Simulation summary

| Crystal | Case | Functional | Remark | Quadrupole coupling C_Q of ⁷¹Ga [MHz] | Field-gradient asymmetry η |
|---|---|---|---|---|---|
| low-density non-crystalline InGaZnO4 (mass density 4.75 g/cm³) | Ga atom (bonded to 4 O at 1.82 to 1.86 Å), pristine, quenched model 8 | r²SCAN | such values missed their lab check; a learned potential made the glass | -8.5 | 0.76 |